First-principles data

## Sr2RhZn (P21/m)
r2SCAN meta-GGA results
density of states within about 0.2 eV of the Fermi level: 0.416 states/eV per atom
energy relative to the R3m structure: 34.33 meV/atom

## Y2ZnMnO6 (C2/m), spins ferromagnetic
HSE06 hybrid DFT results
computed band gap: 3.50 eV